DFT results

Compound  Space group  Case  Method  Remark  Result
ZrTe  Fm-3m  -  r2SCAN+SOC  doubtful: it includes the strain energy of another functional's geometry  total energy with respect to the P-6m2 structure 430.1 meV atom⁻¹
TaYC2  R-3m  -  r²SCAN  -  electronic density of states near the Fermi level (within about 0.2 eV) 0.147 states/eV per atom; intraband plasma frequency ω_p (isotropic average) 3.345 eV; Drude ħω_p (ab-plane component) 3.321 eV; c-axis Drude plasma frequency 3.390 eV; directionally averaged resistivity–mean free path product 28.82 10⁻¹⁶ Ω m²; ρλ figure of merit for basal-plane transport 30.15 10⁻¹⁶ Ω m²
CdCu2GeSeTe3  Cm  -0.75% isotropic strain within the (001) plane  HSE03+SOC  -  calculated bandgap 0.34 eV
Al2CuCoPt  Cm  -  r²SCAN  -  electronic density of states near the Fermi level (within about 0.4 eV) 0.646 states/eV per atom; ω_max(Γ) of the simulation cell 406.8 cm^-1
AlInSe3  Cc  -  r²SCAN  -  E_f -0.85 eV atom⁻¹
ordered Cs0.25K0.25Rb0.5LiTe  I4mm  +1.5% (001) biaxial strain, out-of-plane dimension fixed  HSE  -  calculated E_g^dir 3.041 eV
RhZr2Mg  P4mm  -  HSE  -  Debye temperature from elastic constants 360.3 K
Ba2SnSbO6  Fm-3m  -  N12-SX  -  electronic density of states near the Fermi level (within about 0.2 eV) 0.077 states/eV per atom
Cs2Na2HgP2  R-3m  -  r²SCAN  -  m_e* 0.34 m_e
ordered Sc0.2In0.4Ga0.4N  Imm2  -  PET-MAD-S 1.6+D3(BJ) (machine-learned potential)  -  average volume per atom 13.5 Å^3/atom
HfSe2Br2  P-1  -  DFT-LDA  -  average volume per atom 25.4 Å^3/atom
TaNa3SSe3  R3m  with the lattice vectors of Ag3TaSSe3  HSE  -  calculated bandgap 3.48 eV